DFT results

Crystal  Space group  Case  Method  Remark  Result
beta-ZrSi  Cmcm  (100) surface, 7.5 Å film  r²SCAN+D3(BJ)-ATM  -  mean density of states in a window of roughly ±0.2 eV centred on E_F 0.676 states/eV per atom
Y3Ge2  P4/mbm  (100) surface, 11.3 Å film  GAM  -  mean density of states in a window of roughly ±0.2 eV centred on E_F 1.077 states/eV per atom
triclinic Ag₇Al₃(100)  P-1  7.8 Å thick film  HSE06  doubtful  mean density of states in a window of roughly ±0.2 eV centred on E_F 0.213 states/eV per atom
tetragonal Ti₄CoZn₃(110)  P4/mmm  10.7 Å thick film  HSEsol  -  mean density of states in a window of roughly ±0.2 eV centred on E_F 0.334 states/eV per atom; spin polarization around the Fermi energy 3.58 %; largest atomic spin magnetic moment 1.819 μ_B
monoclinic Ni₃Ge₄(001)  C2/m  4.7 Å thick film  LDA  -  mean density of states in a window of roughly ±0.2 eV centred on E_F 0.667 states/eV per atom
tetragonal Hf₃Cr₂N₅(110)  I4/mmm  8.8 Å thick film  r²SCAN  -  mean density of states in a window of roughly ±0.2 eV centred on E_F 0.184 states/eV per atom; largest atomic spin magnetic moment 3.208 μ_B
TaNb11  -  (001) film, about 15 Å thick, with Ti for the outermost Nb  HSE06  -  mean density of states in a window of roughly ±0.2 eV centred on E_F 1.020 states/eV per atom
monoclinic potassium hexabromoiridate(IV) (K₂IrBr₆)  C2/m  -  TM  -  mean density of states in a window of roughly ±0.2 eV centred on E_F 0.664 states/eV per atom; spin polarization around the Fermi energy -68.59 %; largest atomic spin magnetic moment 0.580 μ_B